We ran r²SCAN ΔSCF on an O atom (neighbours Ga at 1.82 Å (which has 3 O), Ga at 1.82 Å (5 O), In at 2.54 Å (6 O); 2.67 Å from the defect) at an O vacancy holding one H (charge -1; as H on metal; the missing O was bonded to 1 In and 2 Ga; nearest metals Ga at 1.7 Å, Ga at 1.8 Å, In at 2.5 Å, Ga at 3.4 Å and Zn at 3.4 Å) in amorphous InGaZnO4 cooled from the melt at 270 K/ps (remark: not checked against measurements; a learned potential made the glass; metals trap two of the electrons, and in HSE06 such forms are almost never as stable as charge +1; includes a lasting rearrangement of the glass; without the cell's charged background, about 0.2 eV higher per unit of positive charge) and found that its core-level O 1s binding-energy shift (relative to its element's mean in the defect-free film) is -0.22 eV.